DFT results

HSE03 gives the (100) surface of BaMnP in P4/nmm (3.8 Å film) a density of states within about 0.2 eV of the Fermi energy of 0.456 states/eV per atom and a maximum spin magnetic moment on a single atom of 3.365 μB.

TM gives lanthanum cuprate in #64 (remark: doubtful: it includes the strain energy of another functional's geometry) a formation energy of -2.71 eV atom⁻¹.